With r2SCAN, we obtain for Co15CuB16 (Pm) a volume of 7.6 Å³/atom.
Calculations on MgNb35N18 (Cm, #8) with r2SCAN yield a bulk modulus of 263 GPa.
With r2SCAN, we obtain for K2Ge2O5 (P21/c) a net moment of 0.00 μB/atom.
With r2SCAN+rVV10, we obtain for Ca3TeSe2 (Immm, #71) a shear modulus of 33 GPa and a Young's modulus of 81 GPa.